Calculated properties

rev-vdW-DF2 run on reaction Pt(CH3)3(Cp)* → Pt(CH2)(CH3)2(Cp)* + H* on Pt(111) finished: transition-state C–H bond length for the bond being broken = 1.61 Å, imaginary frequency of the transition state (magnitude, rigid slab) = 953 cm-1, net Bader charge of the adsorbate at the transition state = 0.35 e, change in forward activation energy on including zero-point energy = -0.11 eV
HSE06 ΔSCF on r2SCAN geometries run on a-Ga2O3, nearest metal to an H on metal at interstitial H (charge -1) (remark: not checked against measurements; a learned potential made the glass; without the cell's charged background, about 0.2 eV higher per unit of positive charge; some sites aren't minima in HSE06; some sites include a lasting rearrangement of the glass; most sites probably have a lower form) finished: Ga 2p core-level shift (CLS) averaged over 33 Ga sites and referenced to the mean Ga binding energy in the defect-free film = -0.41 eV, ΔEB(Ga 2p) relative to the Ga average in the defect-free film (minimum of 33 Ga sites) = -0.92 eV, Ga 2p binding energy minus its mean over Ga atoms in the defect-free film, highest of 33 sites where the atom in question is Ga = 0.11 eV, Ga 2p core-level shift (CLS) from the mean Ga 2p binding energy of the defect-free film, averaged over the 18 sites with 3 O and 1 H nearest neighbours = -0.34 eV, Ga 2p core-level shift (CLS) from the mean Ga 2p binding energy of the defect-free film, averaged over the 12 sites with 4 O and 1 H nearest neighbours = -0.50 eV, Ga 2p core-level shift (CLS) from the mean Ga 2p binding energy of the defect-free film, averaged over the 3 sites with 5 O and 1 H nearest neighbours = -0.55 eV
r2SCAN ΔSCF run on Ge-I, S(Ge)–Bi(Ge), at the measured lattice, charge -1, atom: Ge with 1 S at 2.27 Å and 3 Ge at 2.42 to 2.49 Å, 2.3 Å from the defect (remark: such values missed their lab check; one k-point can split like atoms by about 0.3 eV) finished: Ge 2p core-level shift (CLS) referenced to the ideal bulk crystal = 0.16 eV, initial-state component of the germanium 2p XPS chemical shift, referenced to the defect-free host = 0.14 eV, final-state contribution to the Ge 2p core-level shift relative to the perfect crystal = 0.02 eV
r2SCAN+rVV10 run on 8-formula-unit SrZrO3 perovskite supercell with 1 Si substituted for Zr, stress-free R-3 crystal, a ≤ b ≤ c along the pseudocubic cell edges (remark: not checked against measurements) finished: a = 4.047 Å, unit cell parameter b = 4.047 Å, c-axis length = 4.047 Å, unit-cell volume per formula unit (V/Z) = 66.26 Å^3, mean angle subtended at a shared anion by adjacent octahedral cations = 160.5 deg, maximum lattice angle deviation from 90° = 0.1 deg
CCSD(T)//ωB97X-D3(BJ) run on gas-phase dissociative ionization e⁻ + Rh(allyl)(CO)2 → Rh(allyl)(CO)⁺ + CO + 2 e⁻ (remark: not checked against measurements) finished: 0 K thermochemical limit for the reaction = 9.40 eV
r2SCAN molecular dynamics run on amorphous Si3N4 bearing fluorine and NH in a rearranged geometry, one impact of a neutral 25 eV Ne atom, normal incidence, b(H) = 1.77 Å and b(N) = 1.30 Å, with H 0.7 Å above the top and N at it, Ts = 0 K, depth counted from the highest atom of the host, positive below (remark: one trajectory, not a mean; a learned potential made the glass) finished: instantaneous penetration depth of the projectile at 26.5 fs = 0.34 Å, instantaneous penetration depth of the projectile at 36.4 fs = 0.42 Å, instantaneous penetration depth of the projectile at 53.6 fs = 0.19 Å, instantaneous penetration depth of the projectile at 70.6 fs = -0.23 Å, instantaneous penetration depth of the projectile at 88.8 fs = -0.95 Å, instantaneous penetration depth of the projectile at 106.4 fs = -1.87 Å
r2SCAN+rVV10//rev-vdW-DF2 run on SiHCl2–H bond-breaking step SiH2Cl2* → SiHCl2* + H* on Si-terminated NbSi2(10-12) with 7.8 CH3 nm⁻² preadsorbed, simulation cell of 1.53 nm² in the surface plane (remark: not checked against measurements; the surface itself rearranges; it may split as it lands; may include a further rebuilding of the surface) finished: ΔEr (each adsorbed species calculated separately) = -0.38 eV
transition-state theory on r2SCAN+rVV10 run on adsorbed C monomer on clean NiSi(010) (Miller indices referred to the Pnma cell with shortest edge b) (remark: this method missed its lab check on barriers; a lower route may have been missed; the thin slab distorts; the surface is metastable, as it has a lower form; the prefactor is assumed, and may be tenfold off) finished: Γ_hop per path in the second easiest direction at 25 °C = 1.5e-20 s⁻¹, Γ_hop per path in the second easiest direction at 100 °C = 6.5e-14 s⁻¹, Γ_hop per path in the second easiest direction at 250 °C = 2.5e-06 s⁻¹, Γ_hop per path in the second easiest direction at 400 °C = 0.040 s⁻¹
r2SCAN+rVV10//rev-vdW-DF2 run on the reaction CoCp2* → Co(cyclo[CCHCHCHCH])(Cp)* + H* on Co/Si-terminated CoSi(100) precovered with 2.6 N(CH3)2 per nm², 1.56 nm² cell (remark: the same calculation in rev-vdW-DF2 missed its lab check on clean surfaces' barriers; any barrier to entering the layer is left out; the slab's lower magnetic state isn't used) finished: transition-state energy referenced to the vapour-phase reactant = -0.72 eV
LAK on r2SCAN geometries run on a-In2O3, In atom (bonded to 5 O; 3.81 Å from the defect) at an O vacancy (charge +2; the missing O was bonded to 4 In; nearest metals In at 2.4 Å, In at 2.4 Å, In at 2.4 Å, In at 2.5 Å and In at 3.1 Å) (remark: such values missed their lab check, which had only other elements; a learned potential made the glass) finished: ¹¹⁵In quadrupolar coupling constant C_Q = 196 MHz
PBEsol on HSE06 geometries run on rutile GeO2, point defect Zn(Ge), charge -1, spin 1/2, about D2h symmetry, nucleus: O with 2 Ge at 1.84 to 1.87 Å and 1 Zn at 1.95 Å, 1.95 Å from the atom with the most spin, mean of 4 alike (remark: not a gapped ground state in this method) finished: ¹⁷O hyperfine coupling (Axx + Ayy + Azz)/3 = -20.9 MHz, ¹⁷O anisotropic HFCC A_aniso (A∥ = A_iso + 2A_aniso) = -18.3 MHz, electric quadrupole interaction constant eQV_zz/h of O-17 = 7.79 MHz, spin-up minus spin-down electron count in the atom's Voronoi cell = 0.125 electrons
DD-PBE0 on r2SCAN geometries run on Mo atom inserted into amorphous Ge2As3Se5, EF at midgap (remark: not checked against measurements; a learned potential made the glass; no lower charge was tried; the guest binds to a flaw of the glass in some cells) finished: thermodynamically stable charge state = 0.00 e
HSE run on monoclinic ZrO2 (P21/c), Ir on Zr's site, charge -2, spin 1/2, about C1 symmetry, nucleus: Zr with 7 O at 2.05 to 2.34 Å, 3.63 Å from the atom with the most spin (remark: hardly checked against measurements for such a metal; this charge is never the stable one; the isotropic part lacks core polarization) finished: axial hyperfine parameter b of ⁹¹Zr (defined by A∥ = a + 2b) = -1.39 MHz
binary-encounter-Bethe (BEB) theory on G0W0 levels//ωB97X-D3(BJ) run on gaseous HfCl3(OiPr), name: trichloro(isopropoxo)hafnium (remark: not checked against measurements) finished: peak electron-impact total ionization cross section (TICS) = 24.1 Å², E(σ_max) for electron-impact ionization = 73 eV
r2SCAN on HSE06 geometries run on cubic GaAs, point defect Ta(Ga), charge +1, spin 1/2, about D2d symmetry, nucleus: Ta with 4 As at 2.50 Å, part of the defect and with the most spin finished: spin-up minus spin-down electron count in the atom's Voronoi cell = 0.787 electrons
DD-PBE0 on HSE06 geometries run on α-Al2O3, Al-site vanadium, charge +1, spin 1/2, about C1 symmetry, nucleus: Al with 6 O at 1.84 to 1.98 Å, 3.55 Å from the atom with the most spin (remark: the isotropic part lacks core polarization) finished: a_iso(²⁷Al) = 6.78 MHz, ²⁷Al anisotropic hyperfine constant b (A∥ = a + 2b) = 1.00 MHz
ωB97M-V/SMD//B3LYP-D4 run on second activated complex formed as H3PO4 breaks the Si–N bond of SiF3–N(SiH3)2 (a cluster mimicking silicon nitride) in aqueous medium, no further explicit waters, etchant at 1 mol/L, associative path; at this point: H transfer finished: Wiberg index of the scissile Si–N bond to the leaving group = 0.63, IAO charge on the central Si atom = 1.99 e, IAO charge on the leaving N = -1.25 e
RPBE + transition-state theory with r2SCAN vibrations run on MoSi2 (I4/mmm), stoichiometric crystal (remark: the same calculation in r2SCAN missed its lab check on diffusion in compounds; may not be converged with the cell's size; a lower path may exist) finished: Arrhenius activation energy of the basal-plane mass-transport diffusion coefficient of Si (not the tracer coefficient) at 300 °C = 2.64 eV, log10 D of Si (D in cm²/s, net transport, not tracer) at 100 °C, perpendicular to the c axis = -36.6, log10 D of Si (D in cm²/s, net transport, not tracer) at 300 °C, perpendicular to the c axis = -24.1, log10 D of Si (D in cm²/s, net transport, not tracer) at 400 °C, perpendicular to the c axis = -20.7
r²SCAN run on a-InZnO (In:Zn = 1:2), In atom (bonded to 5 O; to 6 O without the defect; 2.19 Å from the defect) at an O vacancy (charge +2; the missing O was bonded to 3 In and 1 Zn; nearest metals In at 2.2 Å, Zn at 2.2 Å, In at 2.5 Å, In at 2.5 Å and Zn at 3.2 Å) (remark: such values missed their lab check, which had only other elements; a learned potential made the glass; includes a lasting rearrangement of the glass; the sign means little, as η is near 1) finished: ¹¹⁵In quadrupolar coupling constant C_Q = -254 MHz, electric field gradient asymmetry parameter = 0.92
GGA-PBEsol run on isolated S adatom on Pd(100) (remark: not checked against measurements) finished: adsorption energy relative to the free atom (negative = bound) = -6.320 eV
HSE run on wurtzite AlN, point defect Ir(Al), charge +1, spin 1/2, about C1 symmetry, nucleus: Al with 4 N at 1.88 to 1.92 Å, 3.23 Å from the atom with the most spin finished: e²qQ/h of ²⁷Al = -2.24 MHz, asymmetry parameter η = 0.68, spin-up minus spin-down electron count in the atom's Voronoi cell = 0.004 electrons, site-projected net spin of s character (PAW sphere) = 0.001 electrons, PAW-sphere p spin population of the atom = 0.002 electrons, d-projected spin magnetization within the atom's PAW sphere = 0.001 electrons
r2SCAN+rVV10//rev-vdW-DF2 run on decomposition of surface-bound CH3CH2I to surface-bound CH3CHI and H on Ru(0001) with 2.0 coadsorbed CH2CHCHCH2 per nm², simulation cell of 1.02 nm² in the surface plane (remark: not checked against measurements; an adsorbed state may be short-lived) finished: ΔEr (each adsorbed species calculated separately) = 1.46 eV
HSE06+D3(BJ) run on a Mo vacancy near the interface of amorphous HfO2 on monolayer MoS2, 3.0 Å into the monolayer MoS2 from interface 1, at a site bonded to 6 S (remark: one site in one model; a metastable level; includes a wider rearrangement of the stack; the carrier is trapped on other atoms nearby; not converged with the cell's size; this method missed its lab check; includes rebonding) finished: unrelaxed 0 → -1 transition level above the valence band of monolayer MoS2 = 2.04 eV, E(q = -1, geometry of q = 0) − E(q = -1, relaxed geometry) = 0.44 eV, unrelaxed -1 → 0 transition level above the valence band of monolayer MoS2 = 0.75 eV, E(q = 0, geometry of q = -1) − E(q = 0, relaxed geometry) = 0.86 eV, total mass-weighted displacement, 0/-1 = 19.7 amu^½ Å
r2SCAN+rVV10 on rescaled r2SCAN geometries run on hexagonal TaN (P-6m2, No. 187), point defect I(i), most stable site: I substituting for N with the N atom pushed out, I with 4 N and 6 Ta neighbours, N atoms relaxed off their lattice sites, relative to gaseous I2 (remark: not checked against measurements; the small cell strains the interstitial, raising its energy) finished: heat of solution without zero-point correction = 15.97 eV, E_sol incl. r2SCAN ZPE = 16.02 eV